DFT results

Within SOGGA, NaLiNb2Se4(10-10) [#164] (15.1 Å thick) is found to have a vacuum work function of 4.3 eV. Al8Si(101) [#139] (7.2 Å thick) was studied in HSE12, where its vacuum work function equals 4.2 eV.